Compound  Case  Theory  Remark  ΔV_vac relative to the unmodified surface, referenced to the bulk-like potential in the slab interior [eV]
restructured amorphous SiO2 bearing OH groups, of which 2.8 per nm² have been replaced with fluorine  1.45 nm² cell  r²SCAN+rVV10  one patch of a glass that a learned potential made  0.65
amorphous HfO2 with a starting OH coverage of 6.7 nm⁻² and an adsorbed HF loading of 0.8 nm⁻²  1.20 nm² cell  r²SCAN+rVV10  a rebuilt layer, which a real surface needn't reach; one patch of a glass that a learned potential made  -0.16
initially bare wurtzite ZnO(10-10), after replacing 1.5 O per nm² by 2 Br each  1.34 nm² cell  RPBE//r²SCAN+rVV10  -  0.48
initially bare (110) surface of rutile TiO2 after exchanging 2.6 oxygen atoms per square nanometer for 2 fluorine atoms apiece  1.15 nm² cell  RPBE//r²SCAN+rVV10  sensitive to the slab's thickness  0.89